compound & symmetry & theory & result \\
\hline
CuTi2O2(PO4)2 & P21/c & r2SCAN+U & free path beyond which half of the heat is carried at 300 K by the Boltzmann equation in r2SCAN+U 12.9 nm; share of the heat-carrying phonons' scattering that is by four-phonon collisions at 300 K by the Boltzmann equation in r2SCAN+U 19.0 %; share of the lattice thermal conductivity in r2SCAN+U at 300 K that is left in grains of 50 nm 75.4 % \\
SrLaMnSbO$_{6}$ & Pc, No. 7 & HSE & calculated least direct gap 3.01 eV \\
AgAl$_{5}$Se$_{8}$ & P-42m, No. 111 & r²SCAN & shear modulus 19 GPa; Young's modulus 50 GPa \\
Ge2TeS2 & Cc & r2SCAN+rVV10 & density 3.44 g/cm³; energy above competing phases 159 meV/atom; cohesive energy 3.46 eV/atom \\